First-principles data

r²SCAN predicts that Rh (space group P63/mmc) (remark: doubtful) has an average electron speed at the Fermi level of 4.158 10⁵ m/s.